DFT results

Ti2CSi [Pmmn, #59] by r2SCAN → formation energy -0.6 eV/atom
AgAlAs2P2 [C2] by r2SCAN → conduction-band effective mass 0.25 m_e
MnCu2N2 [P-3m1, #164] by PBEsol → min. optical phonon freq. at Γ (imag. as negative) 47.69 cm-1
LaVO3 [Pnma], +1% biaxial strain in the (001) plane by PBE → density of states within about 0.4 eV of the Fermi energy 0.494 states/eV per atom, spin polarisation near the Fermi level 97.45 %, largest local magnetic moment (spin contribution) 1.765 μ_B, E_strain 1.552 meV atom⁻¹, half-trace of the in-plane stress tensor (compression negative) 2.272 GPa [experiment: unstrained LaVO3 (Pnma): ordered moment = 1.2 μB (for V)]
SnMnSrBaO6 [P3m1, #156] by PBE+U → total magnetic moment per atom 0.3 μ_B/atom
Lu2YLaO6 [Pm, #6] by PBE → calculated energy band gap 3.5 eV
ReWS2Se2 [Pm, #6] by PBEsol (remark: doubtful: it includes the strain energy of another functional's geometry) → formation energy -0.5 eV/atom
Sr4ICl7 [Pm, #6] by LDA → mean atomic volume 25 A^3/atom